Simulation summary

Ta3Co (#223), Au replacing Co (Au_Co), 1-in-8 replacement by MGGAC → density of electronic states g(E) within roughly 0.4 eV on either side of the Fermi level 0.779 states/eV per atom